Calculated properties

## diamond cubic elemental silicon in #227, nearest-neighbor Ga(Si)–B(Si) pair, charge -1, spin 1/2, about C3v symmetry, nucleus: Ga with 1 B at 2.32 Å and 3 Si at 2.42 to 2.43 Å, part of the defect, 2.32 Å from the atom with the most spin
r2SCAN on HSE06 geometries results
remark: probably depends on the cell's size
Voronoi atomic spin population ρ: 0.086 electrons